| Crystal | Symmetry | Method | Result |
|---|---|---|---|
| orthorhombic Al2 Ir1 Mg1 | Cmcm | r²SCAN | volume 17.0 Å³/atom |
| monoclinic Na1 O5 Ti1 V1 | C2/c | r²SCAN | energy above hull 5 meV/atom; cohesive energy 5.89 eV/atom; density 3.38 g/cm³ |